First-principles data

Task: estimate the DFT (PBEsol) result for ZrMoN2 (P312).
Answer: bulk modulus 306 GPa

Q: What does PET-MAD-S 1.6 (machine-learned potential) give for SrS3 (Pc)?
A: The bulk modulus is 35 GPa.

Q: What does Stillinger-Weber (force field) give for Cd4STe3 (Pmn21)?
A: The bulk modulus is 46 GPa.

Q: What does PET-OMAD-S+D3(BJ) (machine-learned potential) give for AlInV2O8 (C2/m)?
A: The bulk modulus is 94 GPa.

Task: estimate the PET-OMat-S (machine-learned potential) result for BeCuAgGeSe4 (I-4).
Answer: bulk modulus 58 GPa

Q: What does SevenNet-l3i5 (machine-learned potential) give for Ti2InS (R3m)?
A: The bulk modulus is 84 GPa.

Task: estimate the hybrid DFT (HSE06) result for Pd2AgZn (P4/mmm).
Answer: bulk modulus 130 GPa

Task: estimate the PET-MAD-S 1.6 (machine-learned potential) result for NbMoW10 (P-1).
Answer: bulk modulus 220 GPa